DFT results

compound	system	method	remark	result
BF adsorbed on the W(110) surface	-	RPBE//rev-vdW-DF2	the same calculation in rev-vdW-DF2 missed its lab check	energy of formation from BH3(g), HF(g) and H2(g) -2.46 eV
an interstitial O2 molecule in amorphous In-Ga-Zn oxide (In:Ga:Zn = 2:1:1)	at a site beside a void where it rests at charge 0 as a triplet O2 molecule, with O bonded to In at 2.43 Å, and O bonded to no metal, Fermi level at the conduction band minimum, against O2 gas	HISS	a learned potential made the glass; not checked against measurements, and a related check on crystals missed; without dispersion; one site in one model	formation energy at charge 0 0.96 eV; formation energy at charge -1 -0.38 eV; formation energy at charge -2 -0.97 eV
substitutional F at the O site in low-density amorphous InGaZnO4 (ρ = 5.53 g/cm³)	on the oxygen site formerly bound to gallium at 1.90 Å, zinc at 2.02 and 2.12 Å and indium at 2.11 Å, Fermi energy at the conduction band edge, with respect to ½F2 and ½O2	DD-PBE0	a learned potential made the glass; not checked against measurements; one site in one model; the ion has left its site, so it's more like an interstitial near a neutral vacancy; includes a lasting rearrangement of the glass	formation energy at charge -1 -0.47 eV
CH3C(CH3)CH3 adsorbed on the Ru(10-15) surface	-	optB88-vdW//rev-vdW-DF2	the same calculation in rev-vdW-DF2 missed its lab check	formation energy relative to CH4(g) and H2(g) 1.58 eV
SiHCl adsorbed on Si-terminated NbSi2(10-12)	-	rev-vdW-DF2	this method missed its lab check	energy of formation from SiH4(g), HCl(g) and H2(g) -1.72 eV
fluorine substituting for oxygen in amorphous indium zinc oxide with In:Zn = 1:5	n-type limit (E_F at the CBM), ½F2 and ½O2 reservoirs, O site with pre-defect bonds Zn–O 1.96, 1.98, 2.00 Å and In–O 2.23 Å	DD-PBE0	a learned potential made the glass; not checked against measurements; one site in one model	formation energy at charge +1 -0.65 eV; formation energy at charge -1 0.95 eV
SiHN(CH3)2 adsorbate on the Si termination of HfSi(210) (axis convention b < c < a)	-	r²SCAN+rVV10//rev-vdW-DF2	the same calculation in rev-vdW-DF2 missed its lab check	ΔE_form (ref. CH4(g), NH3(g), SiH4(g), H2(g)) 0.35 eV
O* on Ir(111) with 5.8 pre-adsorbed CO* per nm²	cell cross-section 1.03 nm^2	r²SCAN+rVV10//rev-vdW-DF2	the same calculation in rev-vdW-DF2 missed its lab check on clean surfaces	formation energy relative to H2O(g) and H2(g) 0.47 eV; change in adsorption energy relative to the clean surface (positive = weaker binding) 0.04 eV
AlCl4 on Al-terminated RuAl(100)	-	RPBE//rev-vdW-DF2	the same calculation in rev-vdW-DF2 missed its lab check	ΔE_f (vs. Al(s), HCl(g), H2(g)) -6.10 eV
a-In-Ga-Zn-O (In:Ga:Zn = 2:2:1) containing an F_i defect	site of a threefold-coordinated fluoride anion at charge -1, F bound to Zn at 2.05 Å and In at 2.25 and 2.30 Å, E_F at the bottom of the conduction band, with respect to ½F2	HISS	a learned potential made the glass; not checked against measurements; one site in one model	formation energy at charge -1 -4.46 eV
BO on Si-terminated Mo3Si(110)	-	RPBE//rev-vdW-DF2	the same calculation in rev-vdW-DF2 missed its lab check	energy of formation from BH3(g), H2O(g) and H2(g) -1.39 eV
CHNH2 on Si-terminated NiSi2(111)	-	optB88-vdW//rev-vdW-DF2	the same calculation in rev-vdW-DF2 missed its lab check	energy of formation from CH4(g), NH3(g) and H2(g) 1.45 eV
Ti(NH)F4 adsorbed on N/Ti-terminated TiN(100)	-	r²SCAN+rVV10//rev-vdW-DF2	the same calculation in rev-vdW-DF2 missed its lab check	E_f (vs. Ti(s), HF(g), NH3(g), H2(g)) -10.01 eV
CHOH(ads) on NiAl(110) with Al/Ni termination	-	rev-vdW-DF2	this method missed its lab check	energy of formation from CH4(g), H2O(g) and H2(g) 1.91 eV
interstitial oxygen in amorphous indium gallium oxide (In:Ga = 3:1)	site relaxing to a peroxide at q = 0, d(O–In) = 2.12, 2.24 Å on the first O and 2.20, 2.28 Å on the second, E_F = E_CBM, μ_O = ½E(O2)	r2SCAN	a learned potential made the glass; not checked against measurements, and a related check on crystals missed; a single hole may be bound too weakly; one site in one model	formation energy at charge -1 0.69 eV
NH on Si-terminated TaSi2(10-12)	-	RPBE//rev-vdW-DF2	the same calculation in rev-vdW-DF2 missed its lab check; the surface itself rearranges	formation energy relative to NH3(g) and H2(g) -0.60 eV
Al(C2H5)Br adsorbed on Al-terminated Al3Ta(110)	-	RPBE//rev-vdW-DF2	the same calculation in rev-vdW-DF2 missed its lab check	E_f (vs. Al(s), HBr(g), CH4(g), H2(g)) 0.08 eV
F on O's site in amorphous In-Ga oxide (In:Ga = 2:1)	mean over sites, Fermi level at the conduction band minimum, against ½F2 and ½O2	HISS	a learned potential made the glass; not checked against measurements; some of its traps are shallow in r2SCAN, and may ionise in a larger cell	formation energy at charge -1 0.94 eV
adsorbed PF on Ni–Si-terminated NiSi(010) (lattice constants ordered b < a < c)	-	RPBE//rev-vdW-DF2	the same calculation in rev-vdW-DF2 missed its lab check	energy of formation from HF(g), PH3(g) and H2(g) -1.12 eV
CH3O adsorbed on Si-terminated PtSi(011) (axes b < a < c)	-	RPBE//rev-vdW-DF2	the same calculation in rev-vdW-DF2 missed its lab check	energy of formation from CH4(g), H2O(g) and H2(g) 0.09 eV
interstitial oxygen in amorphous indium zinc oxide (In:Zn = 1:3)	at a site where it rests at charge 0 as a peroxide ion, with O bonded to Zn at 1.94 Å, In at 2.17 Å, and O bonded to Zn at 1.98 Å, In at 2.24 Å, In at 2.63 Å, Fermi level at the conduction band minimum, against ½O2	HISS	a learned potential made the glass; not checked against measurements, and a related check on crystals missed; a single hole may be bound too weakly; one site in one model	formation energy at charge -1 0.26 eV
O-site Cl dopant in amorphous InGaZnO (In/Ga/Zn = 1/1/2)	replacing O that had bonds to Zn (1.98 and 2.13 Å) and In (2.11 and 2.21 Å), n-type limit (E_F at CBM), ½Cl2 and ½O2 reservoirs	r2SCAN	a learned potential made the glass; not checked against measurements; one site in one model; in a larger cell the conduction band may take its electrons	formation energy at charge -1 4.51 eV
CH3C(O)2CC(CH2)O adsorbed on the Rh(211) surface	-	optB88-vdW//rev-vdW-DF2	the same calculation in rev-vdW-DF2 missed its lab check	energy of formation from CH4(g), H2O(g) and H2(g) 5.06 eV
interstitial O in amorphous In-Ga-Zn oxide (In:Ga:Zn = 2:3:1)	at a site where it rests at charge 0 as a peroxide ion, with O bonded to Ga at 1.95 Å, In at 2.11 Å, and O bonded to Ga at 2.09 Å, In at 2.17 Å, In at 2.27 Å, Fermi level at the conduction band minimum, against ½O2	HSE06	a learned potential made the glass; not checked against measurements, and a related check on crystals missed; a single hole may be bound too weakly; one site in one model; a lower form of another sort isn't counted	formation energy at charge -1 0.36 eV
BI adsorbed on Mo(110)	-	RPBE//rev-vdW-DF2	the same calculation in rev-vdW-DF2 missed its lab check; some starts fell apart, so it may be short-lived	energy of formation from BH3(g), HI(g) and H2(g) -2.02 eV
N on O's site in amorphous In2O3	at an O site originally bonded to In at 2.06 Å, In at 2.08 Å, In at 2.19 Å, In at 2.24 Å, Fermi level at the conduction band minimum, against ½N2 and ½O2	DD-PBE0	a learned potential made the glass; not checked against measurements, and a related check on crystals missed; a single hole may be bound too weakly; one site in one model	formation energy at charge 0 5.17 eV
atomic N adsorbed on Si-terminated MnP-type RhSi(011) (axes b < a < c)	-	RPBE//rev-vdW-DF2	the same calculation in rev-vdW-DF2 missed its lab check	formation energy relative to NH3(g) and H2(g) 1.82 eV
hydrogen interstitial close to the amorphous Al2O3/amorphous InGa3Zn2O8 interface	4.0 Å from interface 1 in a-InGa3Zn2O8, bonded to 1 O for q = +1 and to 1 Ga + 1 Zn for q = -1, E_F at the VBM of a-InGa3Zn2O8, relative to H2 molecules	HSE06	one site in one model; not checked against measurements	formation energy of the defect with charge q = +1 -3.31 eV
O-site N dopant in amorphous InGaZnO (In/Ga/Zn = 1/2/1)	at an O site with original bond lengths of 1.82 and 1.87 Å (Ga–O) and 2.08 Å (In–O), E_F at the CBM, relative to ½N2 and ½O2	HSE06 (relaxed in HSE06)	a learned potential made the glass; not checked against measurements, and a related check on crystals missed; one site in one model	formation energy at charge +1 6.22 eV; formation energy at charge 0 4.60 eV; formation energy at charge -1 3.93 eV
nitrogen substituting for oxygen in amorphous gallium zinc oxide with Ga:Zn = 2:1	at an O site with original Ga–O bond lengths of 1.89, 1.93 and 1.96 Å, E_F at the CBM, referenced to ½N2 and ½O2	r2SCAN	a learned potential made the glass; not checked against measurements, and a related check on crystals missed; one site in one model; includes a lasting rearrangement of the glass	formation energy at charge +1 5.74 eV; formation energy at charge -1 3.28 eV
SiH2Cl adsorbed on Si-terminated TiSi(210) (axes b < c < a)	-	r²SCAN+rVV10//rev-vdW-DF2	the same calculation in rev-vdW-DF2 missed its lab check	energy of formation from SiH4(g), HCl(g) and H2(g) -1.95 eV
CH2CC(ads) on RhAl(110) with Al/Rh termination	-	optB88-vdW//rev-vdW-DF2	the same calculation in rev-vdW-DF2 missed its lab check	formation energy relative to CH4(g) and H2(g) 4.47 eV